{"compound": "InRu4Zr3", "space_group": "R-3m", "system": "(0001) surface, terminated by a half-occupied layer of In over Ru", "method": "DFT (r2SCAN)", "vertical relaxation of surface indium (negative towards the centre of the slab) [Å]": -0.02}
{"compound": "Sc5Ge3", "space_group": "P6_3/mcm", "system": "(10-11) surface, terminated by a half-occupied layer of Sc over Ge, Sc, ScGe, Sc, Ge and 2 Sc", "method": "DFT (r2SCAN)", "vertical relaxation of surface scandium (negative towards the centre of the slab) [Å]": -0.30}
{"compound": "C26H22Bi2Br6S4", "space_group": "P-1", "system": "(01-1) surface, terminated by H over H and Br", "method": "r2SCAN+rVV10", "vertical relaxation of surface hydrogen (negative towards the centre of the slab) [Å]": 0.15}
{"compound": "stannous sulfate", "space_group": "Pnma", "system": "(100) surface, terminated by O (out of SO) over S (out of SO) and 2 O", "method": "r2SCAN+rVV10", "vertical relaxation of surface oxygen (negative towards the centre of the slab) [Å]": -0.18}
{"compound": "In7Pd3", "space_group": "Im-3m", "system": "(100) surface, terminated by a half-occupied layer of In over 4 In", "method": "DFT (r2SCAN)", "vertical relaxation of surface indium (negative towards the centre of the slab) [Å]": 0.17}
{"compound": "D022 VPd3", "space_group": "I4/mmm", "system": "(001) surface, ending in half a plane of Pd over VPd", "method": "DFT (r2SCAN)", "vertical relaxation of surface palladium (negative towards the centre of the slab) [Å]": -0.32}
{"compound": "Cu2PO4F", "space_group": "C2/c", "system": "(10-1) surface, terminated by O over CuO", "method": "DFT (r2SCAN)", "vertical relaxation of surface oxygen (negative towards the centre of the slab) [Å]": -0.03}
{"compound": "LaB2C2", "space_group": "P4/mbm", "system": "(001) surface, terminated by a half-occupied layer of La over B2C2", "method": "DFT (r2SCAN)", "vertical relaxation of surface lanthanum (negative towards the centre of the slab) [Å]": -0.30}
{"compound": "CaN", "space_group": "C2/m", "system": "(31-1) surface, terminated by Ca over CaN2", "method": "DFT (r2SCAN)", "vertical relaxation of surface calcium (negative towards the centre of the slab) [Å]": 0.13}
{"compound": "MgSiAsP", "space_group": "Cc", "system": "(010) surface, ending in As over Mg", "method": "DFT (r2SCAN)", "vertical relaxation of surface arsenic (negative towards the centre of the slab) [Å]": 0.30}
{"compound": "AgDySe2", "space_group": "P2_12_12_1", "system": "(001) surface, terminated by Se over DyAg, Se and Se", "method": "DFT (r2SCAN)", "vertical relaxation of surface selenium (negative towards the centre of the slab) [Å]": 0.16}
{"compound": "Ti2SnC MAX phase", "space_group": "P63/mmc", "system": "(10-10) surface, ending in Sn (out of Ti2Sn) over 2 Ti (out of Ti2Sn) and 2 C", "method": "DFT (r2SCAN)", "vertical relaxation of surface tin (negative towards the centre of the slab) [Å]": 0.08}